Simulation summary

bare Mo(110), surface Mo atom (bonded to H and 10 Mo, and to C and Hf of the adsorbate; 0.1 Å above the adsorbate-free surface's top heavy atom; one of 2 alike) beside reacted HfCp2Me2 (split into C11H13Hf (on Mo) and CH3 (on Mo)), coverage 0.89 per nm² | PBEsol ΔSCF on r2SCAN+rVV10 geometries (remark: its lab check passed, but had no case like this; other products may be lower) | core-level Mo 3d5/2 binding energy (from the Fermi level, calibrated to one measured line) 227.72 eV | core-level Mo 3d5/2 binding-energy shift (relative to the substrate's own line) -0.18 eV